Computed values

The (010) surface of γ-Y2Si2O7 (P21/c) (16.2 Å film) was studied in revTPSS (remark: doubtful: it includes the strain energy of another functional's geometry), where its γ_surf equals 1.05 J/m2.
Within PBEsol, a germanium atom occupying a silicon lattice site in samarium manganese silicide SmMn2Si2 (I4/mmm, No. 139) (on 1 of 10 sublattice sites) is found to have a substitutional energy of 0.28 eV.
Within PBE0@PBE, the (11-20) surface of InAl2P3 (P3m1) (8.0 Å film) is found to have a calculated minimum direct band gap of 3.010 eV.
Within PBEsol, the strontium calcium aluminum oxide SrCa3Al6O13 (R3m, No. 160) is found to have an E_mix (ref. Ca4Al6O13 and Sr4Al6O13, both I-43m) of 2.690 meV per atom.
BaPbTi2O6 (I4mm) was studied in LDA, where its formation energy per atom equals -3.13 eV atom⁻¹.
Within PET-OMAD-S (machine-learned potential), MoGeSi(110) (I4mm, No. 107) (6.9-Å-thick slab) is found to have a γ_surf of 1.91 J/m2.
Within PBEsol, Hf2GeSiO8 (Imm2) is found to have a directionally averaged hole effective mass (harmonic mean) of 1.786 mₑ and a maximum zone-centre vibrational frequency of the computational cell of 853.2 1/cm.
Within PBEsol, a (101) slab of CuO (cupric oxide) (P42/mmc, No. 131) (7.6-Å-thick slab) is found to have a mean NN distance of 1.855 Å, a vertical distance between the film's topmost and bottommost nuclei of 6.074 Å and a shortest interatomic distance of 1.820 Å.
Within PET-MAD-S 1.6 (machine-learned potential), the tantalum tungsten oxide TaWO3 (Cm, No. 8) is found to have a bulk elastic modulus of 221 GPa.
Within HSEsol, Ga3PAsSb(100) (Imm2, No. 44) (4.0-Å-thick slab) is found to have a calculated energy gap of 1.63 eV.
Within PBEsol, a (110) slab of scandium indium nitride ScInN2 (P4/mmm, No. 123) (4.5-Å-thick slab) is found to have an ionization potential of 3.84 eV.
N substituting for C (site 5 of 6) in GeSi5C6 (P3m1) (1 in 24) was studied in PBE (remark: doubtful: it includes the strain energy of another functional's geometry), where its substitutional energy equals -0.01 eV.